First-principles data

* zirconium germanate (P2/c): DFT-PBE average distance from the Ge site to its 6 nearest neighbors 1.950 Å
* Ge₃S₂Se₂Te₂ (C2/m): rev-vdW-DF2 average distance from the Ge site to its 6 nearest neighbors 2.680 Å
* GeWS2Se2 (Cm): rVV10 average distance from the Ge site to its 6 nearest neighbors 2.657 Å
* ordered Ge₀.₅Si₀.₅O₂ (C2/m): DFT-PBEsol average distance from the Ge site to its 6 nearest neighbors 1.867 Å
* GeSe₂O₆ (P2₁/c): DFT-PBE average distance from the Ge site to its 6 nearest neighbors 1.922 Å
* HfGe3O8 (C2/m): DFT-PBEsol average distance from the Ge site to its 6 nearest neighbors 1.919 Å
* GeSSe (P2₁/m): PBE+D3(BJ) average distance from the Ge site to its 6 nearest neighbors 2.494 Å
* ZnGeSi₂O₇ (C2): DFT-PBEsol average distance from the Ge site to its 6 nearest neighbors 1.897 Å
* ordered Ge₀.₅Sn₀.₅Cl₂ (C2/m): rev-vdW-DF2 average distance from the Ge site to its 6 nearest neighbors 2.708 Å
* ordered Hf₀.₅Zr₀.₅GeO₄ (P2): DFT-r2SCAN average distance from the Ge site to its 6 nearest neighbors 1.937 Å
* Ta₂TiVGe₄ (P2/m): DFT-PBEsol average distance from the Ge site to its 6 nearest neighbors 2.565 Å